Calculated properties

When the reaction Ru(chd)* + O* → Ru(cyclo[CH2CHCHCHCHCH])* + OH* on Ru(10-15) (chd: 1,3-cyclohexadiene) is calculated with rev-vdW-DF2 (remark: this method missed its lab check; the barrier may be far too high, as the path may not begin at the reactant's lowest pose), the E_act vs. separately adsorbed reactants is 1.34 eV.
We ran optB88-vdW//rev-vdW-DF2 on the reaction MoO(C2H5)Cl2* + H* → MoOCl2* + C2H6* on Mo(110) (remark: the same calculation in rev-vdW-DF2 missed its lab check; the saddle is only one stage's, and another may be higher; DFT didn't follow the whole path) and found that its E_act vs. separately adsorbed reactants is 1.38 eV.